First-principles data

Within LAK, Hf incorporated on the Sc sublattice (Hf_Sc) in rocksalt scandium nitride (6.25% Hf) is found to have a density of states within about 0.4 eV of the Fermi energy of 0.075 states/eV per atom. A (11-20) slab of YHfN2 (space group R-3m) (6.5 Å film) was studied in DFT (PBEsol), where its calculated energy band gap equals 0.00 eV. A sheet of Li2PdBr6 (space group P-31m) (3 layers) was studied in DFT-LDA, where its cleavage energy equals 0.10 J/m². A neutral vacant Sr site (Va_Sr) (8-fold site) in Sr3Cr2O8 (space group C2) (26-atom cell) was studied in HSE06 hybrid DFT (remark: doubtful), where its calculated width of the largest electronic gap close to EF equals 2.250 eV. Within PBEsol+DMFT, Ge incorporated on the As sublattice (Ge_As) (site 3 of 3) in La2Rh3NiAs4 (space group P-4m2) (12.5% Ge) is found to have a largest long-lived d-shell local moment in the paramagnetic state of 0.123 Bohr magnetons and a largest unscreened (instantaneous) d-shell local moment of 1.188 Bohr magnetons. Within HSE06+D3(BJ), Ta incorporated on the Ti sublattice (Ta_Ti) in TiAl2Cl8 (space group C2/c) (1 in 4) is found to have a calculated energy gap between occupied and unoccupied states of 2.163 eV, a total spin magnetic moment of the cell of 9 Bohr magnetons and a largest local magnetic moment (spin contribution) of 2.005 Bohr magnetons. BaFe4Sb12 (space group Im-3) was studied in DFT (PBEsol), where its lattice constant a equals 9.103 angstrom. Experiment gives it a = 9.2 Å (filled skutterudite). Within r2SCAN meta-GGA, Ta incorporated on the Hf sublattice (Ta_Hf) in CuBiHfS4 (space group Imma) (1 in 4) (remark: doubtful) is found to have a total spin magnetic moment of the cell of 0.111 Bohr magnetons and a largest local magnetic moment (spin contribution) of 0.067 Bohr magnetons. A sheet of SnS2 (space group R-3m) (3 layers) was studied in HSE12s, where its calculated energy band gap equals 2.43 eV. As measured, SnS2 (P-3m1) has a band gap of 2.27 eV (monolayer). Within r2SCAN meta-GGA, the (100) surface of Rb4IrO4 (space group I4/m) (8.2 Å film) (remark: not the ground state) is found to have an EA of 1.03 eV. W4Pt4AgAu3 (space group I4mm) was studied in SCAN+rVV10 (remark: doubtful: it includes the strain energy of another functional's geometry), where its E_form equals -0.16 eV/atom. A (010) slab of BaSn5Te6 (space group C2/m) (13.6 Å film) was studied in r2SCAN meta-GGA, where its EA equals 4.29 eV.